At the r²SCAN level, La2AsO2 [#139] shows an electrons per atom (filled shells, La 5d) of 1.3, a band centre from the Fermi level (filled shells, La 5d) of -3.30 eV, an electrons per atom (filled shells, La 4f) of 0.2, a band centre from the Fermi level (filled shells, La 4f) of -2.63 eV, an electrons per atom (filled shells, As 4s) of 1.7 and a band centre from the Fermi level (filled shells, As 4s) of -9.42 eV.
According to r²SCAN, KWO2F3 [Imma] has an electrons per atom (filled shells, K 3p) of 6.0, a band centre from the valence band top (filled shells, K 3p) of -11.07 eV, an electrons per atom (filled shells, W 5d) of 3.0, a band centre from the valence band top (filled shells, W 5d) of -3.99 eV, an electrons per atom (filled shells, O 2p) of 4.7 and a band centre from the valence band top (filled shells, O 2p) of -1.76 eV.
At the r²SCAN level, Sc4Co2Ga5 [#10] shows an electrons per atom (filled shells, Ga 4p) of 2.3 and a band centre from the Fermi level (filled shells, Ga 4p) of -2.81 eV.
At the r²SCAN level, Ca2Ni3IrGa4 [P-4m2] shows an electrons per atom (filled shells, Ga 4p) of 2.5 and a band centre from the Fermi level (filled shells, Ga 4p) of -3.03 eV.
According to r2SCAN+U+rVV10, Rb3LiCr2Br9 [#164] has an electrons per atom (filled shells, Rb 4p) of 6.0, a band centre from the valence band top (filled shells, Rb 4p) of -10.46 eV, an electrons per atom (filled shells, Cr 3d) of 4.6, a band centre from the valence band top (filled shells, Cr 3d) of -2.85 eV, an electrons per atom (filled shells, Br 4p) of 5.6 and a band centre from the valence band top (filled shells, Br 4p) of -2.76 eV.
According to r²SCAN, PrNi5Sn [P63/mmc] has an electrons per atom (filled shells, Pr 5d) of 2.6, a band centre from the Fermi level (filled shells, Pr 5d) of -2.93 eV, an electrons per atom (filled shells, Ni 3d) of 8.9, a band centre from the Fermi level (filled shells, Ni 3d) of -1.86 eV, an electrons per atom (filled shells, Sn 5s) of 1.4 and a band centre from the Fermi level (filled shells, Sn 5s) of -8.24 eV.
At the r2SCAN+U+rVV10 level, Cs2KCrBr6 [#225] shows an electrons per atom (filled shells, Cs 5p) of 6.0, a band centre from the valence band top (filled shells, Cs 5p) of -6.70 eV, an electrons per atom (filled shells, K 3p) of 6.0, a band centre from the valence band top (filled shells, K 3p) of -12.05 eV, an electrons per atom (filled shells, Cr 3d) of 4.5 and a band centre from the valence band top (filled shells, Cr 3d) of -2.08 eV.
According to r²SCAN, YScNi [#12] has an electrons per atom (filled shells, Y 4d) of 2.2, a band centre from the Fermi level (filled shells, Y 4d) of -1.51 eV, an electrons per atom (filled shells, Sc 3d) of 1.8, a band centre from the Fermi level (filled shells, Sc 3d) of -1.57 eV, an electrons per atom (filled shells, Ni 3d) of 8.9 and a band centre from the Fermi level (filled shells, Ni 3d) of -2.12 eV.
According to r²SCAN, Mg2InGa5 [#55] has an electrons per atom (filled shells, In 5s) of 1.2, a band centre from the Fermi level (filled shells, In 5s) of -5.36 eV, an electrons per atom (filled shells, In 5p) of 2.1, a band centre from the Fermi level (filled shells, In 5p) of -4.08 eV, an electrons per atom (filled shells, Ga 4s) of 1.3 and a band centre from the Fermi level (filled shells, Ga 4s) of -5.60 eV.
According to r2SCAN+rVV10, LiTlSrCl4 [#11] has an electrons per atom (filled shells, Tl 6s) of 2.0, a band centre from the valence band top (filled shells, Tl 6s) of -2.65 eV, an electrons per atom (filled shells, Tl 6p) of 0.7, an electrons per atom (filled shells, Cl 3p) of 5.7 and a band centre from the valence band top (filled shells, Cl 3p) of -1.42 eV.
According to r²SCAN, Zr2NbGa [#123] has an electrons per atom (filled shells, Zr 4d) of 3.1, a band centre from the Fermi level (filled shells, Zr 4d) of -1.66 eV, an electrons per atom (filled shells, Nb 4d) of 4.3, a band centre from the Fermi level (filled shells, Nb 4d) of -1.46 eV, an electrons per atom (filled shells, Ga 4s) of 1.1 and a band centre from the Fermi level (filled shells, Ga 4s) of -6.81 eV.
According to r²SCAN, PaIrAl [#189] has an electrons per atom (filled shells, Al 3p) of 2.0 and a band centre from the Fermi level (filled shells, Al 3p) of -3.15 eV.